## tetragonal CaCu9Al4 [I4/mcm]
DFT (r2SCAN) results
Cu–Cu nearest-neighbor distance: 2.46 Å
Cu–Al nearest-neighbor distance: 2.47 Å
Ca–Al nearest-neighbor distance: 3.37 Å